compound & space group & system & functional & result \\
\hline
Si(BO3)Cl & Cc & orbitals: B Cl O Si & r2SCAN+rVV10 & E$_{exf}$ 13.5 meV/Å^2; proportion of boron s states at the top of the valence band of a free-standing single layer 0.0 %; B p-projected share of the highest occupied states of the isolated monolayer 0.0 %; proportion of chlorine s states at the top of the valence band of a free-standing single layer 0.0 %; Cl p-projected share of the highest occupied states of the isolated monolayer 61 %; proportion of oxygen s states at the top of the valence band of a free-standing single layer 0.0 % \\
CrOCl$_{2}$ & Immm & - & r2SCAN+U+rVV10 & E$_{exf}$ 15.9 meV/Å^2 \\
GdSBr & Pmmn & - & r2SCAN+rVV10 & E$_{exf}$ 13.2 meV/Å^2 \\
MnBrF & Pmmn & - & r2SCAN+rVV10 & E$_{exf}$ 13.4 meV/Å^2 \\
Zr$_{2}$Te$_{2}$BrCl & Pmn2$_{1}$ & - & r2SCAN+rVV10 & E$_{exf}$ 16.5 meV/Å^2 \\
CrOBr & Pmmn & - & r2SCAN+rVV10 & E$_{exf}$ 16.4 meV/Å^2 \\
sodium tungsten sulfide Na$_{2}$WS$_{4}$ & I$\bar{4}$2m & - & r2SCAN+rVV10 & E$_{exf}$ 17.1 meV/Å^2; non-dispersion part of the exfoliation energy 8.0 meV/Å^2 \\
cadmium iodide CdI & C2/m & - & r2SCAN+D4 & E$_{exf}$ 10.8 meV/Å^2 \\
Cu$_{2}$Te$_{5}$I$_{2}$ & P$\bar{3}$m1 & - & r2SCAN+rVV10 & E$_{exf}$ 15.8 meV/Å^2 \\
CrCl2 & P21/c & - & r2SCAN+rVV10 & E$_{exf}$ 13.0 meV/Å^2 \\
LaCI & C2/m & - & r2SCAN+rVV10 & E$_{exf}$ 13.7 meV/Å^2 \\
barium tin iodide BaSnI & P$\bar{3}$m1 & - & vdW-DF-cx & E$_{exf}$ 11.5 meV/Å^2 \\
ordered BSe$_{0.5}$S$_{0.5}$ & P3m1 & - & rev-vdW-DF2 & E$_{exf}$ 17.7 meV/Å^2 \\
LaGeI & P$\bar{3}$m1 & - & r2SCAN+rVV10 & E$_{exf}$ 13.5 meV/Å^2; non-dispersion part of the exfoliation energy 2.1 meV/Å^2 \\
LaCCl & C2/m & - & r2SCAN+rVV10 & E$_{exf}$ 13.3 meV/Å^2 \\
lithium yttrium zirconium telluride LiYZrTe$_{4}$ & P3m1 & - & r2SCAN+D4 & E$_{exf}$ 20.5 meV/Å^2; non-dispersion part of the exfoliation energy 10.7 meV/Å^2 \\